Calculated properties

Calculations on a Ru interstitial defect (Ru<sub>i</sub>) in wurtzite GaN (charge +1, spin 1/2, about Cs symmetry, nucleus: Ga with 4 N at 1.83 to 2.08 Å and 1 Ru at 2.28 Å, 2.28 Å from the atom with the most spin) with r²SCAN on HSE06 geometries (remark: this charge is never the stable one) yield a ⁶⁹Ga quadrupolar coupling constant C<sub>Q</sub> of -69.5 MHz and a Voronoi spin population of the atom of -0.003 electrons.